First-principles data

Task: estimate the MACE-MPA-0 (machine-learned potential) result for a neutral Al-on-La antisite in La2CuZn4Al3 (P-4m2) (30-atom cell, from the pure elements).
Answer: formation energy 3.2 eV

Q: What does GGA-PBEsol give for the (110) surface of HfMgPtZn (F-43m, no. 216) (d$_{slab}$ = 9.1 Å)?
A: The density of states within about 0.2 eV of the Fermi level is 0.608 states/eV per atom.

Q: What does r2SCAN+SOC give for the (101) surface of RhRuZr$_4$ (P4/mmm, no. 123) (d$_{slab}$ = 12.5 Å) (remark: doubtful: it includes the strain energy of another functional's geometry)?
A: The surface energy is 2.0 J/m².

Q: What does AM05 give for a neutral F interstitial (F$_{i}$) in NbO$_8$ScSi$_2$ (I-4, no. 82) (48-atom simulation cell)?
A: The net spin moment of the cell is 1 μB and the largest spin moment on one atom is 0.472 μB.

Q: What does HSE give for Ge$_2$Pd$_5$Sc (Immm, no. 71)?
A: The density of states within about 0.4 eV of the Fermi level is 0.328 states/eV per atom.

Q: What does r²SCAN give for AlIn$_3$N$_4$ (Pm-3m, no. 221)?
A: The volume is 12 Å³ per atom.

Task: estimate the SevenNet-l3i5 (machine-learned potential) result for Ni$_5$Ti (Cmmm, no. 65).
Answer: formation energy -0.3 eV per atom

Q: What does DFT-LDA give for a neutral Rh-on-Li antisite in LiScRhSb (F-43m) (64-atom cell) (remark: doubtful: the moment doesn't fit the electron count, so bands are partly filled on this k-mesh)?
A: The net spin moment of the cell is 1.858 μB and the largest spin moment on one atom is 0.611 μB.

Q: What does HSEsol give for C$_2$N$_2$NiSe$_2$ (C2/m, no. 12)?
A: The net magnetic moment is 0.3 μB per atom.

Q: What does r²SCAN give for a neutral F vacancy (site 1 of 3) in Sc2InF7 (Cmmm) (30-atom cell)?
A: The net spin moment of the cell is 1 μB and the largest spin moment on one atom is 0.144 μB.

Task: estimate the r²SCAN result for an Ag atom occupying an Ir lattice site (AgIr) in AlIr$_2$Mo (P4/mmm, no. 123) (substitution level 1/16).
Answer: lattice constant a 2.845 Å, lattice constant c 7.021 Å, mean distance from the doped site to its 12 nearest neighbours 2.776 Å and change in volume per atom 0.838 %

Task: estimate the HSE06+D3(BJ) result for a neutral Sn-site vacancy (VSn) (site 4 of 4) in CdMgO$_6$Sn$_4$ (Cm, no. 8) (36-atom simulation cell) (remark: doubtful).
Answer: theoretical widest gap near the Fermi level 1.219 eV

Task: estimate the r2SCAN+SOC result for the (10-10) surface of Ba$_5$Ca (P-62m, no. 189) (d$_{slab}$ = 12.8 Å) (remark: doubtful: the cells may differ in a second way, such as a distortion that only some of them made, so their differences needn't come from the stated change).
Answer: work function 2.3 eV

Q: What does MACE-MPA-0 (machine-learned potential) give for an As atom occupying a N lattice site (AsN) (next to 3 Ga and 1 In) in AlGa$_3$In$_4$N$_8$ (Cmm2, no. 35) (substitution level 1/16)?
A: The substitution energy is 1.9 eV.

Q: What does MACE-MPA-0 (machine-learned potential) give for a neutral Br-site vacancy (VBr) in BrClLi$_2$ (P-4m2, no. 115) (32-atom host supercell, chemical potentials taken from the elemental phases)?
A: The formation energy is 2.9 eV.

Task: estimate the GAM result for the (11-20) surface of Cd4ZnO5 (R3m) (7.0 Å film) (remark: doubtful: it includes the strain energy of another functional's geometry).
Answer: surface energy 0.7 J/m²

Task: estimate the r2SCAN+D3(BJ) result for Hf3S4Te2 (P3m1).
Answer: lattice constant a 3.730 Å and lattice constant c 18.67 Å

Q: What does PBEsol+DMFT give for AlAsC$_2$Mn$_4$ (P-6m2, no. 187)?
A: The largest lasting moment of a d shell in the paramagnet is 1.305 μB and the largest instantaneous moment of a d shell is 2.264 μB.

Task: estimate the optB88-vdW result for the (010) surface of Ca3Ir2Ge4 (C2/m) (6.4 Å film) (remark: doubtful: it includes the strain energy of another functional's geometry).
Answer: surface energy 1.1 J/m²

Q: What does GGA-PBEsol give for a neutral Al-site vacancy (VAl) in Ruddlesden-Popper Al$_2$Gd$_2$O$_7$Sr (48-atom simulation cell)?
A: The mean outward shift of the defect site's first shell of neighbours is 0.096 Å and the largest shift of a host atom is 0.311 Å.

Q: What does GGA-PBEsol give for the (110) surface of Au$_2$InMg$_3$ (Pmc2$_1$, no. 26) (d$_{slab}$ = 11.9 Å)?
A: The work function is 3.9 eV.

Task: estimate the HSE result for the (100) surface of TiV5 (Cmmm) (4.3 Å film).
Answer: density of states within about 0.2 eV of the Fermi level 0.731 states/eV per atom

Q: What does r²SCAN give for Se substituting for S (site 4 of 10) in Hf2Zr2NbS10 (P3m1) (1 in 30) (remark: doubtful: it includes the strain energy of another functional's geometry)?
A: The substitution energy is 0.4 eV.

Task: estimate the GGA-PBEsol result for the (11-20) surface of AgLa$_2$Si$_3$ (P-6m2, no. 187) (d$_{slab}$ = 8.4 Å) (remark: doubtful).
Answer: density of states within about 0.2 eV of the Fermi level 0.670 states/eV per atom